A surface Ru atom (bonded to O and 9 Ru, and to Mo of the adsorbate; 1.1 Å below the adsorbate-free surface's top heavy atom) beside intact adsorbed Mo(C6H6)2 on Ru(0001), with a quarter layer of O in hcp hollows (2×2) (coverage 0.99 per nm²) was studied in r2SCAN ΔSCF on r2SCAN+rVV10 geometries (remark: its lab check passed, but had no case like this; partly dissociated, with a bond stretched by over 18%; at best metastable, as a reacted form is lower; a bond of the surface opens), where its Ru 3d5/2 core-level binding energy relative to EF (calibrated against one experimental peak) equals 280.00 eV, its ΔBE(Ru 3d5/2) vs. the substrate peak equals 0.00 eV, its Ru 3d5/2 XPS shift due to initial-state effects, measured from the substrate's own peak equals 0.07 eV and its Ru 3d5/2 XPS shift due to final-state effects, measured from the substrate's own peak equals -0.07 eV.